1. a-Si3N4 surface bearing 4.3 NH2 groups and 4.3 NH groups per nm², reaction [C3H4F3S]* + MoO2Cl2 → Cl* + [C3H4F3S]MoO2Cl at a full inhibitor layer of CF3C2H4SH (bound by CF3C2H4SH + NH2* → C3H4SF3* + NH3; 3.4 per nm²), cell footprint 1.16 nm²: rev-vdW-DF2//r2SCAN+rVV10 (remark: not checked against measurements; from a constrained structure, not a true saddle; its edge-sharing tetrahedra may be unusually reactive; one patch of a glass that a learned potential made; the slab has a lower form; the true top may be higher) energy of the transition state with respect to the separated reactants -0.08 eV, energy barrier with respect to the adsorbed state 0.33 eV
2. a-SiO2 with a surface OH coverage of 4.1 per nm², reaction O-H* + Ru(EtCp)2 → O-Ru(EtCp)* + EtCpH (Ru(EtCp)2 = bis(ethylcyclopentadienyl)ruthenium) at a full inhibitor layer of 1,2,4-triazole (bound by triazole + OH* → C2H2N3* + H2O; 3.4 per nm²), less one molecule per cell,, cell footprint 1.45 nm²: HSE06-D3(BJ)//r2SCAN+rVV10 (remark: not checked against measurements; one patch of a glass that a learned potential made; the slab has a lower form) energy of the transition state with respect to the separated reactants 1.48 eV, energy barrier with respect to the adsorbed state 2.47 eV, energy of the adsorbed products relative to the separated reactants 0.66 eV, ΔEr for non-interacting reactants going to non-interacting products 1.78 eV
3. a-Al2O3 with a surface OH coverage of 7.2 per nm², reaction O-H* + AlMe2(OiPr) → O-AlMe2* + iPrOH (AlMe2(OiPr) = isopropoxodimethylaluminium) at a full inhibitor layer of bis(dimethylamino)dimethylsilane (bound by SiMe2(NMe2)2 + H* → SiC4H12N* + C2H7N; 1.8 per nm²), cell footprint 1.11 nm²: ωB97M-V//r2SCAN+rVV10 (remark: not checked against measurements; one patch of a glass that a learned potential made; the slab has a lower form) energy of the transition state with respect to the separated reactants -0.52 eV, energy barrier with respect to the adsorbed state 1.45 eV, ETS(inhibited) − ETS(uninhibited), each at its best site 1.81 eV, energy of the adsorbed products relative to the separated reactants -1.16 eV, ΔEr for non-interacting reactants going to non-interacting products -0.65 eV
4. pristine Ru(0001), reaction HfCp(NMe2)3 → C11H22HfN3* + H* (by C-H scission; HfCp(NMe2)3 = (cyclopentadienyl)tris(dimethylamido)hafnium) at a full inhibitor layer of 1-hexyne (bound by BuCCH → C6H9* + ½ H2; 6.3 per nm²), cell footprint 1.57 nm²: r2SCAN+rVV10 (remark: not checked against measurements; from a constrained structure, not a true saddle) energy of the transition state with respect to the separated reactants 8.12 eV, energy barrier with respect to the adsorbed state 8.75 eV, ETS(inhibited) − ETS(uninhibited), each at its best site 11.17 eV
5. a-HfO2 with a surface OH coverage of 6.7 per nm², reaction MoCl5 → MoCl4* + Cl* at a full inhibitor layer of aniline (bound by aniline + OH* → C6H6N* + H2O; 4.2 per nm²), cell footprint 1.19 nm²: HSE06-D3(BJ)//r2SCAN+rVV10 (remark: not checked against measurements; an unconfirmed saddle; one patch of a glass that a learned potential made) energy of the transition state with respect to the separated reactants 0.54 eV, ETS(inhibited) − ETS(uninhibited), each at its best site 3.43 eV
6. bare W(110), reaction MoO2Cl2 → MoOCl2* + O* at a full inhibitor layer of acetic acid (bound by AcOH → C2H3O2* + ½ H2; 7.4 per nm²), 1.48 nm² cell: rev-vdW-DF2//r2SCAN+rVV10 (remark: not checked against measurements; from a constrained structure, not a true saddle; the inhibitors move aside, over an unknown barrier; the top may be a constrained point on the way into the layer) energy of the transition state with respect to the separated reactants 1.78 eV, ETS(inhibited) − ETS(uninhibited), each at its best site 6.15 eV